Relaxed structures from a DFT study of H on Te's site in Bi3SbTe6 (R-3m)

They can include metastable forms and reference structures, such as a clean host or a free molecule. Learned potentials proposed many of the starting structures, and made any amorphous part.

A periodic cell (Bi18HSb6Te35, net moment 1 μB), relaxed in HSE06:
60
Lattice="-4.3691 -2.5225 -10.4233 8.7383 5.045 -10.4233 0 -15.1351 0" pbc="T T T"
Bi 4.33 0.003 -18.868
Sb 4.345 -7.586 -18.847
Te 4.372 -10.01 -17.153
Te 2.13 1.224 -17.171
Te 2.234 -6.346 -17.139
Te 4.346 -2.524 -17.076
Te 6.469 -8.81 -14.179
Te 4.351 -5.132 -14.173
Te -0.019 -5.034 -14.244
Te -0.009 -12.688 -14.136
Te 2.222 -8.838 -14.129
Te 2.112 -1.232 -14.139
Te 6.549 -1.203 -14.136
H 5.13 2.941 -13.405
Sb -0.032 -15.147 -12.457
Bi -2.261 -11.364 -12.503
Bi 6.511 -11.373 -12.478
Sb 4.358 -7.582 -12.475
Bi -0.018 -7.535 -12.517
Bi -2.195 -3.799 -12.462
Bi 2.157 -3.81 -12.474
Bi 6.532 -3.771 -12.484
Bi 4.285 0.05 -12.477
Bi 2.055 -11.351 -12.314
Te 0.031 -10.146 -10.515
Te 4.333 -2.481 -10.46
Te -4.294 -17.606 -10.354
Te -2.198 -13.861 -10.435
Te 4.371 -10.104 -10.418
Te -2.181 -6.325 -10.446
Te 2.175 -6.322 -10.449
Te 6.542 -6.303 -10.443
Te 0.005 -2.54 -10.43
Te 2.161 1.232 -10.381
Te 6.546 1.265 -10.437
Bi -2.208 -16.408 -8.416
Bi 2.203 -8.815 -8.371
Bi 6.516 -8.823 -8.412
Sb -0.026 -5.048 -8.415
Bi 4.335 -5.015 -8.444
Bi 6.518 -1.27 -8.398
Sb 4.34 2.506 -8.423
Bi -0.031 -12.679 -8.334
Bi -2.274 -8.807 -8.344
Bi 2.125 -1.279 -8.336
Te -2.264 -11.389 -6.69
Te 2.255 -11.39 -6.707
Te 4.352 -7.56 -6.665
Te -0.011 -7.504 -6.707
Te -2.121 -3.822 -6.734
Te 2.113 -3.848 -6.683
Te 4.376 0.056 -6.697
Te 0.009 0.003 -6.582
Te -0.042 -10.1 -3.82
Te 2.09 -6.276 -3.765
Te -0.032 -2.598 -3.753
Te 2.232 1.29 -3.727
Bi -0.029 -12.597 -2.051
Sb -0.029 -5.038 -2.056
Te 0.004 -7.57 -0.032

A periodic cell (Bi18HSb6Te35, charge -1), relaxed in HSE06:
60
Lattice="-4.3691 -2.5225 -10.4233 8.7383 5.045 -10.4233 0 -15.1351 0" pbc="T T T"
Bi 4.311 -0.042 -18.88
Sb 4.31 -7.587 -18.836
Te 2.108 -13.904 -17.17
Te 4.348 -10.005 -17.15
Te 2.227 -6.338 -17.13
Te 4.355 -2.516 -17.096
Te 6.493 -8.784 -14.193
Te 0.019 -5.063 -14.189
Te 4.346 -5.116 -14.164
Te -0.036 -12.745 -14.133
Te 2.259 -8.918 -14.126
Te 2.049 -1.189 -14.129
Te 6.518 -1.135 -14.135
H 5.368 2.981 -13.634
Bi 2.283 -11.785 -12.493
Bi 0.038 -7.632 -12.492
Sb 4.327 -7.627 -12.49
Bi 6.506 -3.694 -12.501
Bi 4.006 0.406 -12.52
Bi 6.604 3.779 -12.545
Sb -0.111 -15.184 -12.45
Bi -2.207 -11.341 -12.442
Bi -2.156 -3.817 -12.445
Bi 2.192 -3.783 -12.437
Te 2.179 -6.32 -10.453
Te -4.273 -17.596 -10.351
Te -2.21 -13.85 -10.412
Te 2.089 -13.922 -10.351
Te -0.01 -10.132 -10.418
Te 4.364 -10.128 -10.444
Te -2.171 -6.311 -10.423
Te 6.545 -6.28 -10.432
Te 0.009 -2.535 -10.407
Te 4.324 -2.48 -10.415
Te 8.709 -2.505 -10.448
Te 6.517 1.287 -10.437
Bi -2.165 -8.848 -8.462
Bi 6.48 -8.836 -8.459
Bi 4.348 -4.996 -8.474
Bi -2.221 -16.411 -8.385
Sb 4.353 -12.615 -8.375
Bi 2.187 -8.832 -8.404
Sb -0.054 -5.073 -8.408
Bi 6.548 -1.251 -8.387
Bi -0.107 -12.615 -8.284
Bi 2.129 -1.333 -8.285
Te 2.225 -11.372 -6.691
Te -2.292 -11.35 -6.663
Te 4.355 -7.565 -6.687
Te -0.011 -7.502 -6.707
Te 2.133 -3.864 -6.665
Te -2.122 -3.825 -6.721
Te 4.367 0.065 -6.682
Te 0.003 -15.123 -6.56
Te -0.027 -10.06 -3.771
Te 0.038 -2.592 -3.766
Te 2.195 -13.861 -3.733
Te 2.105 -6.282 -3.742
Sb -0.07 -5.057 -2.076
Bi -0.039 -12.574 -2.031

A periodic cell (Bi18HSb6Te35, charge -3), relaxed in HSE06 with forces of up to 0.20 eV/Å left:
60
Lattice="-4.3691 -2.5225 -10.4233 8.7383 5.045 -10.4233 0 -15.1351 0" pbc="T T T"
Te 4.353 -12.568 -20.766
Sb 4.282 -7.554 -18.769
Bi 4.311 -0.015 -18.771
Te 2.071 -13.867 -17.086
Te 4.303 -9.995 -17.061
Te 2.2 -6.291 -17.052
Te 4.319 -2.489 -17.022
H 5.182 2.078 -15.332
Bi 3.979 -12.335 -14.144
Te 6.453 -8.76 -14.106
Te -0.031 -4.998 -14.133
Te 4.331 -5.047 -14.098
Te 2.064 -1.161 -14.11
Te 6.55 -1.149 -14.064
Te 0.002 -12.633 -14.037
Te 2.235 -8.811 -14.036
Bi 6.383 -11.332 -12.488
Sb 4.256 -7.571 -12.47
Bi 4.28 0.201 -12.482
Sb -0.033 -14.994 -12.45
Bi -2.135 -11.344 -12.424
Bi 0.055 -7.559 -12.444
Bi -2.224 -3.74 -12.395
Bi 2.147 -3.711 -12.395
Bi 6.523 -3.729 -12.398
Te -2.234 -13.845 -10.353
Te 2.13 -13.811 -10.352
Te 4.294 -10.076 -10.375
Te -2.228 -6.274 -10.379
Te 2.171 -6.289 -10.397
Te -0.044 -2.514 -10.355
Te 8.682 -2.49 -10.357
Te 6.516 1.302 -10.373
Te -0.046 -10.071 -10.343
Te 6.533 -6.248 -10.344
Te 4.323 -2.518 -10.341
Sb 4.28 -12.582 -8.393
Bi 6.387 -8.857 -8.439
Bi -2.165 -8.848 -8.425
Sb -0.01 -5.003 -8.397
Bi 2.114 -1.126 -8.424
Bi -2.279 -16.377 -8.341
Bi -0.064 -12.589 -8.344
Bi 2.143 -8.805 -8.341
Bi 4.309 -4.981 -8.344
Bi 6.536 -1.222 -8.34
Te 2.192 -11.363 -6.665
Te -2.284 -11.33 -6.653
Te -0.035 -7.485 -6.67
Te -2.091 -3.829 -6.687
Te 2.077 -3.788 -6.672
Te 4.315 0.124 -6.671
Te -0.041 -15.109 -6.605
Te 4.318 -7.563 -6.61
Te -0.037 -10.045 -3.695
Te 2.112 -6.262 -3.672
Te -0.063 -2.556 -3.665
Te 2.181 -13.807 -3.649
Bi -0.056 -12.558 -1.952
Sb -0.017 -4.996 -1.958

A periodic cell (Bi18HSb6Te35, charge -2, net moment 1 μB), relaxed in HSE06 with forces of up to 0.19 eV/Å left:
60
Lattice="-4.3691 -2.5225 -10.4233 8.7383 5.045 -10.4233 0 -15.1351 0" pbc="T T T"
Te 4.351 -12.571 -20.762
Te 4.31 -5.048 -20.759
Bi 4.301 -0.017 -18.766
Sb 4.289 -7.55 -18.747
Te 2.076 -13.862 -17.071
Te 4.312 -10.032 -17.014
Te 2.207 -6.302 -17.043
Te 4.32 -2.497 -17.012
H 5.2 2.081 -15.33
Bi 3.983 -12.29 -14.18
Te -0.01 -12.622 -14.052
Te 2.232 -8.781 -14.069
Te 6.455 -8.772 -14.116
Te -0.039 -4.993 -14.129
Te 4.324 -5.05 -14.113
Te 2.076 -1.144 -14.116
Te 6.533 -1.149 -14.067
Sb -0.032 -14.974 -12.462
Bi 6.38 -11.33 -12.477
Sb 4.263 -7.571 -12.485
Bi 4.275 0.175 -12.484
Bi -2.138 -11.345 -12.426
Bi 0.051 -7.557 -12.443
Bi -2.225 -3.732 -12.395
Bi 2.142 -3.725 -12.395
Bi 6.516 -3.741 -12.408
Te -2.227 -13.851 -10.355
Te 4.307 -10.053 -10.371
Te -2.24 -6.291 -10.385
Te 2.175 -6.273 -10.404
Te -0.04 -2.522 -10.353
Te 4.321 -2.49 -10.374
Te 6.508 1.29 -10.367
Te 2.142 -13.81 -10.346
Te -0.045 -10.065 -10.341
Te 6.535 -6.238 -10.349
Sb 4.276 -12.572 -8.391
Bi 6.397 -8.852 -8.426
Bi -2.152 -8.848 -8.42
Sb -0.017 -5.005 -8.411
Bi 2.11 -1.124 -8.431
Bi -2.28 -16.382 -8.328
Bi -0.066 -12.597 -8.338
Bi 2.14 -8.814 -8.337
Bi 4.316 -4.995 -8.341
Bi 6.545 -1.22 -8.323
Te 2.192 -11.359 -6.658
Te -0.029 -7.489 -6.672
Te -2.098 -3.838 -6.696
Te 2.065 -3.798 -6.692
Te 4.315 0.136 -6.68
Te -0.037 -15.114 -6.604
Te -2.282 -11.346 -6.639
Te 4.317 -7.55 -6.611
Te -0.036 -10.047 -3.708
Te 2.106 -6.253 -3.66
Te 2.187 -13.801 -3.646
Te -0.067 -2.568 -3.645
Bi -0.055 -12.556 -1.962
Sb -0.026 -4.998 -1.946

A periodic cell (Bi18HSb6Te35, charge -1, net moment 2 μB), relaxed in HSE06 with forces of up to 0.11 eV/Å left:
60
Lattice="-4.3691 -2.5225 -10.4233 8.7383 5.045 -10.4233 0 -15.1351 0" pbc="T T T"
Sb 4.356 -7.578 -18.822
Bi 4.317 -0.037 -18.836
Te 2.103 -13.903 -17.151
Te 4.351 -10.018 -17.147
Te 2.218 -6.347 -17.128
Te 4.339 -2.523 -17.067
Te -0.018 -12.669 -14.156
Te 6.456 -8.827 -14.166
Te 4.347 -5.139 -14.16
Te -0.021 -5.041 -14.211
Te 2.12 -1.224 -14.158
Te 2.201 -8.82 -14.148
Te 6.561 -1.226 -14.148
H 5.156 2.796 -13.359
Bi 2.207 -11.386 -12.551
Bi 4.341 0.083 -12.58
Sb 0.003 -15.12 -12.458
Bi -2.222 -11.346 -12.454
Sb 4.367 -7.591 -12.462
Bi -0.023 -7.545 -12.473
Bi 2.173 -3.797 -12.452
Bi 6.545 -3.793 -12.471
Bi 6.516 3.73 -12.458
Bi -2.185 -3.78 -12.448
Te 6.522 -6.32 -10.451
Te -4.305 -17.61 -10.35
Te -2.21 -13.865 -10.439
Te 2.161 -13.873 -10.4
Te -0.019 -10.11 -10.443
Te 4.344 -10.118 -10.423
Te -2.222 -6.309 -10.443
Te 2.163 -6.315 -10.44
Te -0.006 -2.526 -10.433
Te 4.334 -2.497 -10.447
Te 8.708 -2.518 -10.436
Te 6.518 1.267 -10.416
Bi 4.327 -4.99 -8.464
Bi -2.211 -16.403 -8.409
Bi -0.012 -12.656 -8.393
Sb 4.332 -12.618 -8.417
Bi -2.172 -8.874 -8.446
Bi 2.187 -8.822 -8.377
Bi 6.483 -8.832 -8.418
Sb -0.024 -5.036 -8.397
Bi 6.552 -1.254 -8.357
Bi 2.132 -1.228 -8.385
Te -2.28 -11.393 -6.699
Te 2.217 -11.385 -6.702
Te 4.34 -7.57 -6.658
Te -0.021 -7.5 -6.709
Te -2.135 -3.815 -6.719
Te 2.1 -3.827 -6.706
Te 4.345 0.066 -6.695
Te 0.004 -15.118 -6.607
Te -0.027 -10.095 -3.79
Te 2.236 -13.834 -3.725
Te 2.084 -6.264 -3.738
Te -0.026 -2.599 -3.731
Bi -0.022 -12.61 -2.04
Sb -0.017 -5.033 -2.026

A periodic cell (Bi18HSb6Te35, charge -1), relaxed in HSE06:
60
Lattice="-4.3691 -2.5225 -10.4233 8.7383 5.045 -10.4233 0 -15.1351 0" pbc="T T T"
Bi 4.311 -0.041 -18.889
Sb 4.307 -7.595 -18.821
Te 2.111 -13.905 -17.164
Te 4.352 -10.004 -17.142
Te 2.233 -6.336 -17.124
Te 4.346 -2.513 -17.105
Te 6.502 -8.761 -14.197
Te 0.017 -5.071 -14.188
Te 4.339 -5.114 -14.169
Te -0.023 -12.756 -14.134
Te 2.267 -8.902 -14.132
Te 2.04 -1.197 -14.13
Te 6.526 -1.141 -14.13
H 5.347 3.081 -13.725
Bi 6.591 3.807 -12.586
Bi 2.307 -11.824 -12.501
Bi 0.041 -7.647 -12.496
Sb 4.316 -7.611 -12.484
Bi -2.165 -3.822 -12.452
Bi 6.497 -3.695 -12.495
Bi 4.014 0.363 -12.505
Sb -0.113 -15.191 -12.442
Bi -2.192 -11.34 -12.436
Bi 2.185 -3.786 -12.436
Te 2.187 -6.328 -10.453
Te 8.713 -2.496 -10.455
Te -4.278 -17.597 -10.357
Te -2.207 -13.852 -10.405
Te -0.006 -10.133 -10.41
Te 4.363 -10.126 -10.441
Te -2.17 -6.305 -10.419
Te 6.554 -6.281 -10.42
Te 0.002 -2.539 -10.404
Te 4.321 -2.49 -10.411
Te 6.514 1.286 -10.444
Te 2.09 -13.92 -10.349
Bi -2.159 -8.845 -8.471
Bi 6.482 -8.844 -8.468
Bi 4.361 -5.004 -8.471
Bi -2.228 -16.412 -8.393
Sb 4.354 -12.613 -8.367
Bi 2.188 -8.84 -8.401
Sb -0.061 -5.075 -8.397
Bi 6.538 -1.241 -8.398
Bi -0.107 -12.613 -8.269
Bi 2.125 -1.339 -8.269
Te 2.233 -11.375 -6.68
Te -2.301 -11.342 -6.653
Te 4.359 -7.584 -6.683
Te -0.008 -7.501 -6.703
Te 2.129 -3.874 -6.655
Te -2.125 -3.826 -6.72
Te 4.363 0.067 -6.678
Te -0.001 -15.129 -6.553
Te -0.023 -10.048 -3.764
Te 0.031 -2.592 -3.775
Te 2.199 -13.859 -3.733
Te 2.103 -6.289 -3.746
Sb -0.07 -5.06 -2.059
Bi -0.032 -12.565 -2.03

A periodic cell (Bi18HSb6Te35, charge +3), relaxed in DD-RSH-CAM with forces of up to 0.13 eV/Å left:
60
Lattice="-4.3691 -2.5225 -10.4233 8.7383 5.045 -10.4233 0 -15.1351 0" pbc="T T T"
Te 4.386 -5.064 -20.772
Sb 4.369 -7.323 -19.038
Bi 4.343 -0.048 -18.779
Te 2.266 -6.337 -17.112
Te 2.107 1.193 -17.109
Te 4.396 -10.221 -16.946
Te 4.331 -2.508 -16.923
H 4.416 -11.624 -16.035
Te 0.012 -5.066 -14.29
Te 4.371 -5.159 -14.203
Te 0.012 -12.688 -14.124
Te 2.231 -8.838 -14.107
Te 6.508 -8.845 -14.124
Te 2.146 -1.247 -14.117
Te 6.576 -1.245 -14.138
Bi -2.231 -11.395 -12.521
Bi 0.001 -7.526 -12.483
Bi 2.173 -3.868 -12.494
Bi 6.578 -3.862 -12.534
Bi -2.092 -3.8 -12.49
Sb 4.394 -7.576 -12.446
Sb 0.008 -0.01 -12.44
Bi 4.357 -0.231 -12.25
Bi 1.988 -11.264 -12.243
Bi 6.712 -11.256 -12.225
Te 4.378 -2.546 -10.45
Te -2.198 -13.886 -10.42
Te -0.017 -10.115 -10.445
Te 4.366 -10.089 -10.354
Te -2.181 -6.345 -10.405
Te 2.196 -6.318 -10.418
Te 6.551 -6.302 -10.432
Te 0.012 -2.575 -10.401
Te 2.165 1.225 -10.37
Te 6.568 1.228 -10.368
Sb 0.003 -5.068 -8.441
Sb 4.334 2.486 -8.406
Bi -0.02 -12.642 -8.326
Bi 6.477 -8.895 -8.346
Bi 2.161 -8.848 -8.283
Bi 4.357 -5.167 -8.266
Bi -2.043 -1.29 -8.296
Bi 2.185 -1.289 -8.305
Bi 6.513 -1.225 -8.269
Bi -2.238 -8.729 -8.203
Te -2.267 -11.387 -6.682
Te -2.095 -3.842 -6.707
Te 2.237 -11.413 -6.636
Te 0.015 -7.484 -6.589
Te 2.119 -3.848 -6.64
Te 4.351 0.074 -6.595
Te 4.351 -7.621 -6.528
Te 0.039 -0.013 -6.539
Te 0.007 -10.133 -3.885
Te 2.121 -6.289 -3.779
Te -0.015 -2.571 -3.734
Te 2.267 1.284 -3.748
Bi 0.024 -12.567 -2.061
Sb 0.011 -4.979 -2.137
Te -0.01 -0.033 -0.023

A periodic cell (Bi18HSb6Te35, charge +2, net moment 1 μB), relaxed in DD-RSH-CAM with forces of up to 0.34 eV/Å left:
60
Lattice="-4.3691 -2.5225 -10.4233 8.7383 5.045 -10.4233 0 -15.1351 0" pbc="T T T"
Te 4.382 -5.065 -20.769
Sb 4.372 -7.317 -19.022
Bi 4.345 -0.059 -18.783
Te 2.265 -6.339 -17.11
Te 2.116 1.197 -17.108
Te 4.398 -10.214 -16.974
Te 4.365 -2.528 -16.952
H 4.419 -11.611 -16.028
Te 0.016 -5.074 -14.256
Te 4.373 -5.146 -14.191
Te 0.036 -12.691 -14.126
Te 2.24 -8.868 -14.103
Te 6.494 -8.87 -14.112
Te 2.158 -1.229 -14.117
Te 6.554 -1.225 -14.131
Bi -2.194 -11.393 -12.495
Bi 0.02 -7.553 -12.458
Bi -2.113 -3.805 -12.471
Bi 2.189 -3.84 -12.474
Bi 6.562 -3.831 -12.509
Sb 4.387 -7.582 -12.446
Sb 0.01 -0.011 -12.444
Bi 2.141 -11.369 -12.317
Bi 6.588 -11.327 -12.253
Bi 4.347 -0.047 -12.321
Te 4.371 -2.478 -10.451
Te 8.695 4.988 -10.454
Te -2.195 -13.889 -10.414
Te 0.043 -10.151 -10.444
Te -2.182 -6.348 -10.4
Te 2.194 -6.319 -10.412
Te 6.549 -6.302 -10.423
Te 0.012 -2.573 -10.399
Te 6.565 1.219 -10.356
Te 4.358 -10.09 -10.347
Te 2.152 1.218 -10.348
Bi 6.472 -8.887 -8.356
Sb 0.009 -5.067 -8.419
Bi -2.084 -1.309 -8.353
Sb 4.327 2.484 -8.381
Bi -0.028 -12.642 -8.327
Bi -2.183 -8.768 -8.261
Bi 2.165 -8.837 -8.286
Bi 4.353 -5.1 -8.321
Bi 2.178 -1.293 -8.307
Bi 6.517 -1.229 -8.271
Te -2.269 -11.385 -6.662
Te -2.105 -3.839 -6.714
Te 2.231 -11.411 -6.628
Te 4.358 -7.582 -6.555
Te 0.013 -7.487 -6.588
Te 2.123 -3.85 -6.623
Te 0.001 -0.034 -6.558
Te 4.349 0.067 -6.588
Te 0.007 -10.124 -3.845
Te 2.133 -6.295 -3.765
Te -0.039 -2.574 -3.719
Te 2.248 1.274 -3.736
Sb 0.004 -4.986 -2.131
Bi 0.008 -12.584 -2.041

A periodic cell (Bi18HSb6Te35, charge +1), relaxed in DD-RSH-CAM with forces of up to 0.16 eV/Å left:
60
Lattice="-4.3691 -2.5225 -10.4233 8.7383 5.045 -10.4233 0 -15.1351 0" pbc="T T T"
Sb 4.362 -7.576 -18.9
Bi 4.355 -0.019 -18.845
Te 4.381 -10.025 -17.164
Te 2.138 1.225 -17.164
Te 2.254 -6.354 -17.132
Te 4.36 -2.51 -17.034
Te 0.047 -5.017 -14.321
Te 0.02 -12.669 -14.19
Te 2.238 -8.826 -14.174
Te 6.504 -8.813 -14.187
Te 4.378 -5.104 -14.22
Te 2.142 -1.174 -14.203
Te 6.588 -1.162 -14.219
H 4.256 1.85 -13.274
Bi 0.016 -7.506 -12.553
Sb 0.007 -15.12 -12.507
Bi -2.227 -11.344 -12.538
Sb 4.392 -7.553 -12.501
Bi -2.107 -3.788 -12.547
Bi 2.205 -3.754 -12.502
Bi 6.565 -3.729 -12.523
Bi 4.351 0.126 -12.459
Bi 2.066 -11.311 -12.333
Bi 6.702 3.855 -12.299
Te -2.196 -13.862 -10.471
Te 0.047 -10.116 -10.534
Te -2.171 -6.317 -10.474
Te 2.181 -6.3 -10.462
Te 6.559 -6.295 -10.476
Te 0.003 -2.533 -10.467
Te 4.369 -10.087 -10.419
Te 4.363 -2.583 -10.374
Te 2.172 1.243 -10.43
Te 6.567 1.256 -10.45
Sb -0.004 -5.046 -8.47
Bi -0.025 -12.63 -8.382
Bi 2.202 -8.802 -8.357
Bi 6.494 -8.811 -8.397
Bi 4.353 -5.059 -8.43
Bi 2.184 -1.304 -8.389
Bi 6.534 -1.295 -8.388
Sb 4.354 2.505 -8.425
Bi -2.116 -16.343 -8.348
Bi -2.264 -8.781 -8.34
Te -2.245 -11.389 -6.701
Te 2.241 -11.392 -6.697
Te -0.005 -7.482 -6.69
Te -2.13 -3.797 -6.748
Te 2.115 -3.839 -6.694
Te 4.378 0.043 -6.684
Te 0.01 -15.128 -6.597
Te 4.362 -7.585 -6.601
Te -0.018 -10.049 -3.902
Te 2.129 -6.267 -3.823
Te -0.009 -2.565 -3.768
Te 2.255 1.303 -3.811
Bi 0.015 -12.529 -2.135
Sb 0.016 -5.023 -2.102
Te -0.015 -15.131 -0.111
Te 0.029 -7.571 -0.044

A periodic cell (Bi18HSb6Te35, net moment 1 μB), relaxed in DD-RSH-CAM with forces of up to 0.12 eV/Å left:
60
Lattice="-4.3691 -2.5225 -10.4233 8.7383 5.045 -10.4233 0 -15.1351 0" pbc="T T T"
Sb 4.344 -7.587 -18.841
Bi 4.338 0.006 -18.849
Te 4.375 -10.011 -17.124
Te 2.238 -6.354 -17.107
Te 4.348 -2.525 -17.056
Te 2.127 1.228 -17.144
Te -0.018 -5.037 -14.267
Te -0.005 -12.693 -14.165
Te 2.232 -8.848 -14.155
Te 6.46 -8.812 -14.207
Te 4.348 -5.138 -14.204
Te 2.107 -1.218 -14.169
Te 6.549 -1.19 -14.158
H 5.111 2.914 -13.412
Sb -0.03 -15.144 -12.458
Bi -2.246 -11.358 -12.512
Bi 6.514 -11.372 -12.494
Bi -0.015 -7.552 -12.526
Sb 4.36 -7.582 -12.478
Bi -2.199 -3.797 -12.477
Bi 2.161 -3.804 -12.494
Bi 6.529 -3.77 -12.502
Bi 4.28 0.058 -12.473
Bi 2.084 -11.377 -12.349
Te 0.036 -10.151 -10.512
Te 2.175 -6.315 -10.452
Te 4.331 -2.458 -10.477
Te -4.299 -17.608 -10.358
Te -2.2 -13.859 -10.437
Te 4.369 -10.1 -10.418
Te -2.184 -6.326 -10.446
Te 6.539 -6.299 -10.446
Te 0.005 -2.54 -10.432
Te 2.149 1.231 -10.37
Te 6.547 1.267 -10.433
Bi -2.208 -16.407 -8.403
Sb 4.339 -12.626 -8.419
Bi 2.186 -8.821 -8.363
Bi 6.524 -8.826 -8.402
Sb -0.032 -5.048 -8.41
Bi 4.337 -5.018 -8.423
Bi 6.518 -1.275 -8.379
Bi -0.037 -12.663 -8.322
Bi -2.253 -8.817 -8.342
Bi 2.131 -1.28 -8.321
Te -2.277 -11.39 -6.66
Te 2.257 -11.387 -6.682
Te -0.013 -7.494 -6.678
Te 2.104 -3.854 -6.655
Te -2.119 -3.815 -6.702
Te 4.375 0.067 -6.672
Te 4.349 -7.558 -6.645
Te 0.004 0.003 -6.56
Te 2.237 -13.842 -3.753
Te -0.037 -10.097 -3.844
Te 2.087 -6.273 -3.795
Te -0.034 -2.605 -3.779
Bi -0.03 -12.604 -2.066
Sb -0.023 -5.038 -2.056
Te 0.001 -7.568 -0.03

A periodic cell (Bi18HSb6Te35, charge -1), relaxed in DD-RSH-CAM with forces of up to 0.15 eV/Å left:
60
Lattice="-4.3691 -2.5225 -10.4233 8.7383 5.045 -10.4233 0 -15.1351 0" pbc="T T T"
Bi 4.318 -0.032 -18.864
Sb 4.31 -7.588 -18.831
Te 2.109 -13.901 -17.142
Te 4.35 -10.006 -17.119
Te 2.232 -6.348 -17.099
Te 4.359 -2.518 -17.07
Te -0.031 -12.744 -14.16
Te 2.268 -8.926 -14.151
Te 6.481 -8.782 -14.221
Te 0.019 -5.064 -14.211
Te 4.342 -5.125 -14.194
Te 2.048 -1.19 -14.157
Te 6.51 -1.122 -14.157
H 5.345 2.964 -13.648
Bi 6.604 3.785 -12.558
Bi 2.291 -11.762 -12.511
Bi -2.198 -11.338 -12.458
Bi 0.036 -7.639 -12.505
Sb 4.331 -7.624 -12.49
Bi -2.164 -3.811 -12.461
Bi 2.198 -3.778 -12.453
Bi 6.498 -3.693 -12.513
Bi 4.034 0.395 -12.542
Sb -0.1 -15.178 -12.45
Te 2.178 -6.32 -10.454
Te -4.277 -17.597 -10.353
Te -2.213 -13.849 -10.414
Te 0.001 -10.142 -10.421
Te 4.363 -10.129 -10.442
Te -2.174 -6.315 -10.429
Te 6.543 -6.279 -10.439
Te 0.009 -2.538 -10.408
Te 4.322 -2.469 -10.419
Te 8.709 -2.507 -10.448
Te 6.515 1.287 -10.436
Te 2.085 -13.923 -10.347
Bi 4.35 -4.993 -8.46
Bi -2.221 -16.411 -8.371
Sb 4.35 -12.617 -8.373
Bi -2.16 -8.85 -8.447
Bi 2.176 -8.836 -8.389
Bi 6.49 -8.835 -8.445
Sb -0.056 -5.072 -8.402
Bi 6.541 -1.257 -8.371
Bi -0.101 -12.609 -8.276
Bi 2.136 -1.33 -8.276
Te 2.23 -11.374 -6.664
Te 4.354 -7.562 -6.664
Te -0.015 -7.494 -6.676
Te -2.122 -3.823 -6.689
Te 4.366 0.069 -6.655
Te -2.305 -11.35 -6.638
Te 2.125 -3.873 -6.642
Te -0.003 -15.126 -6.539
Te 2.205 -13.855 -3.758
Te -0.029 -10.057 -3.792
Te 2.097 -6.28 -3.772
Te 0.033 -2.603 -3.792
Sb -0.067 -5.055 -2.076
Bi -0.037 -12.584 -2.049

A periodic cell (Bi18HSb6Te35, charge -3), relaxed in DD-RSH-CAM with forces of up to 0.14 eV/Å left:
60
Lattice="-4.3691 -2.5225 -10.4233 8.7383 5.045 -10.4233 0 -15.1351 0" pbc="T T T"
Te 4.351 -12.57 -20.767
Sb 4.284 -7.552 -18.762
Bi 4.311 -0.014 -18.759
Te 2.075 -13.864 -17.057
Te 4.3 -9.996 -17.032
Te 2.201 -6.291 -17.021
Te 4.32 -2.487 -16.988
H 5.18 2.078 -15.356
Bi 3.967 -12.328 -14.173
Te -0.032 -5 -14.167
Te 0.009 -12.627 -14.063
Te 2.233 -8.821 -14.064
Te 6.455 -8.762 -14.132
Te 4.331 -5.046 -14.127
Te 2.067 -1.164 -14.139
Te 6.545 -1.15 -14.091
Sb -0.033 -14.995 -12.458
Bi 6.384 -11.333 -12.497
Bi 0.054 -7.561 -12.455
Sb 4.255 -7.573 -12.477
Bi 4.279 0.199 -12.491
Bi -2.135 -11.343 -12.435
Bi -2.224 -3.741 -12.407
Bi 2.146 -3.714 -12.408
Bi 6.524 -3.73 -12.409
Te -2.233 -13.845 -10.354
Te 2.129 -13.81 -10.351
Te 4.291 -10.078 -10.374
Te -2.227 -6.274 -10.38
Te 2.171 -6.288 -10.397
Te -0.044 -2.512 -10.357
Te 8.682 -2.491 -10.358
Te 6.515 1.301 -10.373
Te -0.044 -10.073 -10.342
Te 6.531 -6.248 -10.344
Te 4.324 -2.515 -10.342
Sb 4.282 -12.58 -8.386
Bi 6.39 -8.854 -8.427
Bi -2.168 -8.846 -8.414
Sb -0.009 -5.002 -8.39
Bi 2.115 -1.13 -8.412
Bi -2.278 -16.376 -8.329
Bi -0.063 -12.59 -8.333
Bi 2.144 -8.804 -8.329
Bi 4.311 -4.982 -8.331
Bi 6.537 -1.223 -8.327
Te -2.091 -3.828 -6.659
Te -0.04 -15.112 -6.571
Te 2.191 -11.362 -6.638
Te -2.282 -11.326 -6.626
Te 4.321 -7.562 -6.576
Te -0.036 -7.486 -6.644
Te 2.081 -3.784 -6.642
Te 4.317 0.123 -6.644
Te 2.177 -13.81 -3.677
Te -0.038 -10.046 -3.728
Te 2.112 -6.263 -3.701
Te -0.064 -2.552 -3.693
Bi -0.054 -12.558 -1.963
Sb -0.019 -4.996 -1.965
